First-principles data

The reaction N-H* + N-ZnEt* → (N)2Zn* + C2H6 (later ligand exchange; following N-H* + ZnEt2 → N-ZnEt* + C2H6; the grafted Zn is bonded to one N and one NH2 of the surface) on β-Si₃N₄(0001) with NH₂ at 6.0 × 10¹⁴ cm⁻² and NH at 6.0 × 10¹⁴ cm⁻² (simulation cell of area 1.50 nm²) was studied in r2SCAN+rVV10 (remark: may be largely strain), where its final-state Zn–N bond length (new bond) equals 1.91 Å.